{"compound": "amorphous Ga-Zn-O with Ga:Zn = 1:1", "system": "Ga atom (bonded to 4 O; 3.06 Å from the defect) at interstitial H (charge -1; as H on metal; nearest metals Zn at 1.6 Å, Zn at 1.8 Å, Ga at 3.1 Å, Ga at 3.1 Å and Zn at 3.3 Å)", "method": "HSE06 on r2SCAN geometries", "remark": "such values missed their lab check; a learned potential made the glass; usually not the lowest form at this charge", "quadrupole interaction constant C_Q of the ⁷¹Ga nucleus [MHz]": -16.7}
{"compound": "amorphous In-Ga-O with In:Ga = 1:5", "system": "Ga atom (bonded to 5 O; 3.49 Å from the defect) at an O vacancy holding one H (charge +1; as H on metal; the missing O was bonded to 1 In and 2 Ga; nearest metals Ga at 1.9 Å, Ga at 2.1 Å, In at 2.2 Å, Ga at 3.6 Å and Ga at 3.6 Å)", "method": "r2SCAN", "remark": "such values missed their lab check; a learned potential made the glass", "quadrupole interaction constant C_Q of the ⁷¹Ga nucleus [MHz]": 18.1, "asymmetry η_Q of the quadrupole coupling tensor": 0.39}
{"compound": "amorphous Ga-Zn oxide (Ga:Zn = 5:1)", "system": "Ga atom (with a share of the trapped electrons; neighbours O at 1.85, 1.87 and 1.96 Å; nearest metal Zn at 2.64 Å; 1.7 Å from the defect) at an O vacancy (charge 0; the missing O was bonded to 2 Ga and 1 Zn; nearest metals Zn at 1.6 Å, Ga at 1.7 Å, Ga at 1.7 Å, Ga at 3.2 Å and Ga at 3.7 Å)", "method": "r2SCAN", "remark": "such values missed their lab check; a learned potential made the glass", "quadrupole interaction constant C_Q of the ⁷¹Ga nucleus [MHz]": 15.9, "asymmetry η_Q of the quadrupole coupling tensor": 0.28}
{"compound": "amorphous phase of In-Ga-Zn-O with 1:4:1 cation stoichiometry", "system": "Ga atom (bonded to 4 O at 1.80 to 1.84 Å), pristine structure from quench run 4", "method": "r2SCAN with semicore states", "remark": "such values missed their lab check; a learned potential made the glass", "quadrupole interaction constant C_Q of the ⁷¹Ga nucleus [MHz]": 13.1}
{"compound": "amorphous Ga2O3", "system": "Ga atom (bonded to 5 O; 3.27 Å from the defect) at an O vacancy (charge +2; the missing O was bonded to 3 Ga; nearest metals Ga at 1.7 Å, Ga at 2.0 Å, Ga at 2.8 Å, Ga at 3.3 Å and Ga at 3.3 Å)", "method": "LAK on r2SCAN geometries", "remark": "such values missed their lab check; a learned potential made the glass; includes a lasting rearrangement of the glass", "quadrupole interaction constant C_Q of the ⁷¹Ga nucleus [MHz]": 22.6}
{"compound": "amorphous In-Ga-O with In:Ga = 1:1", "system": "Ga atom (bonded to 4 O; 3.51 Å from the defect) at an O vacancy with one H 3.7 Å away (charge -1; as H on metal; the missing O was bonded to 1 In and 2 Ga; the metals nearest to the vacant site are In at 1.5 Å, In at 2.0 Å, In at 2.4 Å, In at 3.3 Å and Ga at 3.3 Å)", "method": "LAK on r2SCAN geometries", "remark": "such values missed their lab check; a learned potential made the glass; it may ionize in a larger cell; metals trap two of the electrons, and in HSE06 such forms are almost never as stable as charge +1", "quadrupole interaction constant C_Q of the ⁷¹Ga nucleus [MHz]": 15.9}
{"compound": "amorphous In-Ga oxide (In:Ga = 1:2)", "system": "Ga atom (bonded to 4 O; to 5 O without the defect; 1.93 Å from the defect) at an O vacancy (charge +2; the missing O was bonded to 3 Ga; nearest metals Ga at 1.9 Å, Ga at 2.2 Å, Ga at 2.6 Å, In at 2.8 Å and Ga at 3.1 Å)", "method": "r2SCAN", "remark": "such values missed their lab check; a learned potential made the glass; includes a lasting rearrangement of the glass", "quadrupole interaction constant C_Q of the ⁷¹Ga nucleus [MHz]": -8.7, "asymmetry η_Q of the quadrupole coupling tensor": 0.39}
{"compound": "amorphous Ga-Zn-O with Ga:Zn = 2:1", "system": "Ga atom (bonded to 5 O; to 4 O without the defect; 1.87 Å from the defect) at an O vacancy (charge +2; the missing O was bonded to 3 Ga; nearest metals Ga at 1.9 Å, Ga at 1.9 Å, Ga at 2.1 Å, Ga at 3.2 Å and Zn at 3.5 Å)", "method": "HSE06 on r2SCAN geometries", "remark": "such values missed their lab check; a learned potential made the glass; includes a lasting rearrangement of the glass", "quadrupole interaction constant C_Q of the ⁷¹Ga nucleus [MHz]": 19.8}